Simulation summary

RPBE//rev-vdW-DF2 predicts that the reaction Al(acac)(CH3)2* → Al(acac)(CH3)* + CH3* on Al/Co-terminated CoAl(110) (acac: acetylacetonate) (remark: the program warned about an electronic state; the reactant is unbound in this method, so this means little) has an activation barrier relative to the adsorbed reactant of 0.19 eV.
RPBE//r2SCAN+rVV10 gives the reaction N-SiH2I* + H → N-SiH2* + HI (ligand's removal by a hydrogen atom; following N-H* + SiH2I2 → N-SiH2I* + HI; the grafted Si is bonded to one NH of the surface) on β-Si3N4(0001) with respective NH2 and NH surface densities of 6.0 and 6.0 nm⁻² (calculated in a cell of 1.50 square nanometers) (remark: not checked against measurements; the saddle may be that of another motion) a barrier height ΔE‡ referenced to the adsorbed reactant state of -0.14 eV, a ΔE_TS (vs. separated reactants) of -0.02 eV, a reverse barrier from the adsorbed products of -0.02 eV and an overall barrier E_b (biggest climb from any state to a downstream state, up to and including desorption) of 0.12 eV.